DD-PBE0 on HSE06 geometries run on hexagonal lanthanum sesquioxide (space group P3̄m1, No. 164), vanadium-for-La substitution, charge +1, spin 1/2, about Cs symmetry, nucleus: V with 4 O at 1.77 to 1.86 Å, part of the defect and with the most spin (remark: not checked against measurements) finished: C_Q(⁵¹V) = 7.59 MHz
PBEsol on HSE06 geometries run on 4H-carborundum, vanadium-for-Si substitution adjacent to a Mg-for-Si substitution, 4H polytype, charge 0, spin 1/2, on the hexagonal site of Si and the quasi-cubic site of Si, about C1 symmetry, nucleus: V with 4 C at 1.82 to 1.94 Å, part of the defect, 4.98 Å from the atom with the most spin (remark: not checked against measurements) finished: C_Q(⁵¹V) = 3.38 MHz